Computed values

Compound  Symmetry  System  Functional  Remark  Mean density of states in a window of roughly ±0.2 eV centred on E$_{F}$ [states/eV per atom]
hexagonal AsAuCa  P$\bar{6}$2m  -  HSE06  doubtful  0.023
CaNi3Si2  P6/mmm  -1% biaxial strain in the (10-10) plane  WC  -  0.622
hexagonal Al$_{3}$Co$_{2}$Hf$_{3}$Rh  P$\bar{6}$2m  -  r2SCAN+rVV10  -  0.576
tetragonal AgHfZr  P4/nmm  -  SCAN  -  0.471